Simulation summary

Task: estimate the DD-PBE0 on HSE06 geometries result for the fluorine–carbon complex (F_{i}–C_{i}) in 4H-SiC (4H polytype, charge -2, spin 1/2, about Cs symmetry, nucleus: Si with 4 C at 1.84 to 1.89 Å, 4.39 Å from the atom with the most spin, mean of 2 alike) (remark: the isotropic part lacks core polarization).
Answer: ²⁹Si Fermi contact term -24.2 MHz and anisotropic ²⁹Si hyperfine constant b (A∥ = a + 2b) -2.12 MHz

Task: estimate the r²SCAN-D4//ωB97X-D3(BJ) (ωB97X-V for some structures) result for the gas-phase reaction MoO2Br2 + Si(CH3)(OSiH3)3 → MoO2(CH3)Br + SiBr(OSiH3)3 (second reactant: a molecular model of a methyl; surface modeled: a low-k organosilicate) (remark: not checked against measurements; another of the model's groups binds in the highest saddle, which may lie too low).
Answer: enthalpy of the singlet transition state relative to the separated reactants at 298 K 173.6 kJ/mol

Task: estimate the rev-vdW-DF2//r²SCAN+rVV10 result for the reaction O-H* + MoO2Cl2 → O-MoO2Cl* + HCl at a full inhibitor layer of iodoethane (bound by EtI + H* → C2H5* + HI; 4.5 per nm²) on amorphous Al2O3 film surface with an areal OH density of 7.2/nm² (in-plane cell area 1.11 nm²) (remark: not checked against measurements; one patch of a glass that a learned potential made; the slab has a lower form).
Answer: ΔE, separated reactants → adsorbed products -0.31 eV

Task: estimate the rev-vdW-DF2 result for Ta(CH3OH)(CH3O)2(NH) adsorbed on N-terminated ε-TaN(10-11).
Answer: internal Ta-N bond length of the adsorbate 2.05 angstrom

Task: estimate the r²SCAN+rVV10 result for CH4 on clean Pd(111) (molecular adsorption, coverage 0.95 nm⁻²) (remark: this method missed its lab check).
Answer: binding energy to the surface (negative if bound) -0.25 eV

Q: What does r²SCAN give for an O atom (bonded to 2 In and 2 Zn; 2.98 Å from the defect) at an O vacancy (charge 0; the missing O was bonded to 2 In, 1 Ga and 1 Zn; nearest metals Ga at 2.0 Å, Zn at 2.5 Å, In at 2.6 Å, In at 2.9 Å and Zn at 3.3 Å) in amorphous InGaZnO4 of low density (4.75 g/cm³) (remark: not checked against measurements; a learned potential made the glass; with the core hole its sign may differ)?
A: The initial-state O 1s core-level shift (CLS) from the mean O binding energy in the defect-free film is 0.45 eV and the initial-state O 1s core-level shift (CLS) from the same atom's binding energy in the pristine structure is 0.31 eV.

Q: What does r²SCAN-D4/SMD//B3LYP-D4 give for water-induced Si–Si bond scission in the Si(OH)3-SiH3 cluster model of silicon in aqueous solution (in neat water with 4 additional explicit waters, associative route) (remark: this method missed its lab check; the change with temperature is unreliable)?
A: The base-10 logarithm of the per-bond Eyring rate (s⁻¹) in neat water at 80 °C is -1.1 and the base-10 logarithm of the per-bond Eyring rate (s⁻¹) in neat water at 160 °C is -0.3.

Task: estimate the r²SCAN+rVV10 result for interstitial Cu in ZnTe (space group F-43m).
Answer: QTAIM charge of the Cu atom with the defect in the +1 charge state 0.21 e

Task: estimate the ωB97M-V//ωB97X-D3(BJ) result for WF5⁻ formation from gaseous W(CF3)F5 by electron-induced dipolar dissociation with loss of CF3⁺ (remark: not checked against measurements).
Answer: E_th (thermochemical, 0 K) 8.27 eV

Task: estimate the r²SCAN with HSE06 band edges + a polaron self-interaction correction result for B on Y's site in YAG (Y3Al5O12) (space group Ia-3d).
Answer: zero-phonon line energy E_ZPL for capture of an electron by the defect with charge +1 4.62 eV, E_rel (e⁻ capture at q = +1) 1.27 eV, average vibrational quantum for electron capture by a centre of charge +1 71 meV, lower limit of the Huang-Rhys parameter for electron capture at q = +1 18.0, classical NMP barrier (e⁻ capture, initial charge state +1) 2.21 eV and emission FWHM at 300 K for electron capture in charge state +1 0.75 eV

Task: estimate the r²SCAN molecular dynamics result for a primary Si recoil in Si (space group No. 227) (PKA coordinated by 4 Si, 144-atom supercell, 0 K, recoil direction [1 -0.62 0.12], 43° from the direction to a bonded neighbor, impact parameter 1.0 Å with the Si atom 3.7 Å ahead, single trajectory, PKA energy 17.2 eV).
Answer: instantaneous KE of the primary recoil (t = 4.17 fs) 15.92 eV, instantaneous KE of the primary recoil (t = 5.25 fs) 15.25 eV, instantaneous KE of the primary recoil (t = 7.48 fs) 13.66 eV, instantaneous KE of the primary recoil (t = 11.07 fs) 11.46 eV, instantaneous KE of the primary recoil (t = 16.28 fs) 10.21 eV and instantaneous KE of the primary recoil (t = 24.68 fs) 7.86 eV

Q: What does r²SCAN give for interstitial H in amorphous In-Ga oxide (In:Ga = 2:1) (charge +1, as a hydroxyl whose O is bonded to In at 2.09 Å, In at 2.19 Å, In at 2.36 Å, with the next O 1.57 Å from H) (remark: a learned potential made the glass; this method's wavenumbers just missed their lab check)?
A: The ω(O-H), harmonic stretch is 2869 cm⁻¹, the oxygen–hydrogen bond length is 1.006 angstrom and the H Bader charge is 0.61 e.